First-principles data

When an O atom (bonded to 1 In, 1 Ga and 1 Zn; 2.86 Å from the defect) at interstitial H (charge -1; as a hydroxyl; nearest metals Ga at 2.4 Å, Ga at 2.5 Å, Zn at 2.5 Å, Ga at 2.8 Å and In at 2.8 Å) in InGaZnO4 quenched into the amorphous state at 3 K ps⁻¹ is calculated with r2SCAN (remark: such values missed their lab check; a learned potential made the glass; the structure isn't a minimum in HSE06; metals trap two of the electrons, and in HSE06 such forms are almost never as stable as charge +1; includes a lasting rearrangement of the glass), the ¹⁷O quadrupole coupling constant (C_Q) is 4.86 MHz and the quadrupole asymmetry parameter η is 0.73.
When an O atom (bonded to 1 In, 1 Ga and 2 Zn; 3.18 Å from the defect) at interstitial H (charge +1; as a hydroxyl; nearest metals Zn at 2.4 Å, Zn at 2.5 Å, Ga at 2.6 Å, In at 2.7 Å and In at 2.8 Å) in amorphous InGaZnO_x (In/Ga/Zn molar ratio 4/2/3) is calculated with r2SCAN (remark: such values missed their lab check; a learned potential made the glass), the ¹⁷O quadrupole coupling constant (C_Q) is -2.85 MHz and the quadrupole asymmetry parameter η is 0.35.